Relaxed structures from a DFT study of Te on As's site next to a vacancy of In in InGaAs2 (P-4m2); In and Ga in alternate (001) planes (the real alloy is mostly random)

They can include metastable forms, forms that only their symmetry keeps from distorting, and reference structures, such as a clean host or a free molecule. Many lattices were held, and may come from another functional. Learned potentials proposed many of the starting structures, and made any amorphous part.

A supercell with the defect (107 As, 54 Ga, 53 In and 1 Te atoms, charge -2), relaxed in r2SCAN:
215
Lattice="12.459 -12.459 0 12.459 12.459 0 0 0 17.7673" pbc="T T T"
In 8.296 -4.153 0.004
In 12.46 -4.187 0.009
In 16.611 -4.163 0.008
In 4.125 -4.117 0.005
In 20.782 -4.132 -0.001
In 12.449 0.002 0.007
In 16.617 0.003 0.004
In 4.125 4.122 0.002
In 8.296 4.159 0.004
In 12.46 4.191 0.012
In 16.611 4.168 0.009
In 12.483 -8.478 0.103
In 20.73 0.003 0.061
In 12.481 8.483 0.11
As 12.466 -10.732 1.415
As 12.463 10.73 1.44
As 12.46 -6.278 1.591
As 8.311 -6.235 1.607
As 16.607 -6.243 1.605
As 8.293 -2.072 1.609
As 12.457 -2.088 1.603
As 16.62 -2.077 1.61
As 20.803 -2.086 1.642
As 4.113 -2.041 1.606
As 4.116 2.046 1.603
As 8.294 2.078 1.609
As 12.457 2.091 1.604
As 16.62 2.082 1.61
As 20.802 2.091 1.64
As 8.311 6.24 1.608
As 16.606 6.248 1.608
As 12.46 6.28 1.595
Ga 10.535 -10.4 2.891
Ga 14.413 -10.402 2.877
Ga 6.189 -2.072 2.937
Ga 6.191 2.066 2.937
Ga 10.532 10.383 2.902
Ga 14.412 10.387 2.887
Ga 6.227 -6.228 2.954
Ga 10.397 -6.247 2.96
Ga 14.523 -6.248 2.961
Ga 10.375 -2.082 2.955
Ga 14.536 -2.083 2.958
Ga 18.71 -2.085 2.957
Ga 10.375 2.075 2.956
Ga 14.536 2.076 2.959
Ga 18.71 2.08 2.957
Ga 6.227 6.222 2.953
Ga 10.397 6.238 2.962
Ga 14.523 6.239 2.964
As 10.394 -8.328 4.296
As 14.525 -8.332 4.29
As 10.381 -4.159 4.309
As 14.535 -4.159 4.31
As 18.689 -4.161 4.315
As 6.221 -4.148 4.307
As 2.074 -0.003 4.291
As 6.218 -0.002 4.31
As 10.38 -0.003 4.311
As 14.536 -0.003 4.312
As 18.698 -0.002 4.313
As 22.845 -0.003 4.296
As 6.221 4.143 4.306
As 10.381 4.151 4.31
As 14.535 4.152 4.312
As 18.69 4.156 4.315
As 10.391 8.315 4.305
As 14.526 8.32 4.299
In 8.325 -8.309 5.904
In 12.462 -8.304 5.906
In 16.591 -8.315 5.901
In 8.299 -4.152 5.909
In 12.457 -4.154 5.916
In 16.611 -4.157 5.918
In 0.003 0.001 5.892
In 4.125 0.002 5.903
In 8.293 0.002 5.91
In 12.457 0.002 5.919
In 16.62 0.002 5.914
In 20.792 0.002 5.905
In 8.298 4.155 5.91
In 12.457 4.157 5.919
In 16.613 4.16 5.92
In 8.321 8.311 5.908
In 12.461 8.304 5.912
In 16.593 8.317 5.906
As 12.461 -10.384 7.521
As 8.306 -6.231 7.521
As 12.46 -6.23 7.529
As 16.611 -6.238 7.522
As 4.151 -2.07 7.527
As 8.305 -2.076 7.525
As 12.46 -2.076 7.53
As 16.613 -2.075 7.528
As 20.765 -2.073 7.526
As 4.151 2.075 7.526
As 8.306 2.079 7.526
As 12.46 2.079 7.531
As 16.613 2.079 7.529
As 20.765 2.078 7.525
As 8.306 6.232 7.525
As 12.46 6.231 7.534
As 16.611 6.24 7.526
As 12.461 10.388 7.523
Ga 10.388 -10.382 8.875
Ga 6.229 -6.227 8.879
Ga 10.382 -6.23 8.879
Ga 14.538 -6.234 8.881
Ga 2.073 -2.074 8.884
Ga 6.226 -2.079 8.88
Ga 10.381 -2.08 8.882
Ga 14.538 -2.081 8.884
Ga 18.693 -2.081 8.882
Ga 2.073 2.069 8.882
Ga 6.225 2.074 8.88
Ga 10.38 2.075 8.883
Ga 14.538 2.076 8.886
Ga 18.693 2.076 8.882
Ga 6.228 6.221 8.879
Ga 10.381 6.225 8.883
Ga 14.538 6.229 8.886
Ga 10.387 10.376 8.876
As 10.386 -8.305 10.237
As 14.541 -8.307 10.236
As 6.226 -4.153 10.241
As 10.382 -4.154 10.24
As 14.537 -4.155 10.24
As 18.685 -4.16 10.237
As 6.227 -0.001 10.235
As 10.382 -0.002 10.239
As 14.538 -0.002 10.24
As 18.691 -0.002 10.239
As 22.846 -0.001 10.23
As 6.227 4.15 10.241
As 10.382 4.15 10.243
As 14.537 4.151 10.245
As 18.684 4.155 10.238
As 10.387 8.303 10.239
As 14.541 8.304 10.239
As 2.074 -0.001 10.25
In 8.306 -8.294 11.842
In 12.467 -8.31 11.848
In 8.302 0.003 11.847
In 20.778 0.003 11.841
In 8.306 8.301 11.843
In 12.46 -4.156 11.852
In 16.612 -4.159 11.856
In 4.151 -4.133 11.862
In 8.304 -4.149 11.852
In 4.158 0.003 11.86
In 12.459 0.004 11.85
In 16.616 0.004 11.852
In 24.907 0.004 11.863
In 4.151 4.141 11.86
In 8.304 4.156 11.854
In 12.46 4.166 11.856
In 16.612 4.168 11.859
In 12.466 8.321 11.852
As 20.762 -2.076 13.45
As 20.761 2.083 13.448
As 12.49 -10.371 13.457
As 8.309 -6.226 13.462
As 12.461 -6.23 13.458
As 16.607 -6.234 13.462
As 4.143 -2.066 13.469
As 8.307 -2.072 13.458
As 12.46 -2.074 13.457
As 16.613 -2.075 13.459
As 4.145 2.073 13.466
As 8.307 2.078 13.459
As 12.461 2.082 13.458
As 16.614 2.082 13.459
As 8.31 6.233 13.463
As 12.461 6.24 13.46
As 16.606 6.243 13.464
As 12.489 10.383 13.461
Ga 10.395 -10.31 14.768
Ga 14.531 -6.268 14.831
Ga 6.228 -6.22 14.813
Ga 10.389 -6.234 14.823
Ga 6.221 -2.063 14.808
Ga 10.381 -2.077 14.813
Ga 14.536 -2.085 14.816
Ga 18.692 -2.088 14.815
Ga 6.221 2.06 14.809
Ga 10.382 2.075 14.814
Ga 14.536 2.084 14.817
Ga 18.692 2.084 14.815
Ga 6.228 6.217 14.812
Ga 10.389 6.234 14.826
Ga 14.531 6.269 14.835
Ga 10.393 10.314 14.772
Ga 2.095 -1.948 14.903
Ga 2.096 1.952 14.897
As 10.424 -8.289 16.189
As 14.507 -8.343 16.165
As 10.381 -4.15 16.167
As 14.535 -4.166 16.163
As 18.692 -4.161 16.168
As 6.218 -4.145 16.167
As 6.18 -0.001 16.177
As 10.368 -0.001 16.168
As 14.533 -0.001 16.166
As 18.699 -0.001 16.161
As 6.219 4.144 16.166
As 10.382 4.15 16.169
As 14.535 4.166 16.165
As 18.692 4.16 16.168
As 10.424 8.293 16.192
As 14.506 8.347 16.171
As 1.76 0.008 16.343
Te 23.118 0.005 16.349
In 3.993 0.002 17.688
In 8.324 -8.321 17.765
In 8.268 0.003 17.762
